Calculations on Zn2P4O12·8H2O in P-1 with r2SCAN yield a band-gap shift per unit pressure of 32.9 meV/GPa, a calculated V(dE_g/dV) of -1.21 eV, a calculated derivative of the smallest direct gap with respect to ln V of -1.21 eV and a K of 36.7 GPa.
With r2SCAN, we obtain for Sc2ZrIr in Pnma an unscreened Drude plasma frequency ħω_p of 2.21 eV, a lowest bare plasma energy over all polarisations of 1.79 eV, a lowest plasmon excitation energy of 14.55 eV, a localised surface plasmon Q factor (−ε_1/ε_2) for 633 nm light of 0.07, a solar absorptance of an opaque sample of 46 % and a light transmittance τ_v of a 10 nm layer of 28 %.
Calculations on BaIr2Ga2 in Fddd with r2SCAN yield a magnitude of e²qQ/h at the Ga site of 56.1 MHz and a highest Ga NQR frequency of 30.7 MHz.
With r²SCAN+rVV10, we obtain for ZrInBi in I4/mmm a L* of 78, a CIELAB a* (+ red, − green) of -2, a b* of 2 and a C* value in CIELAB color space of 3.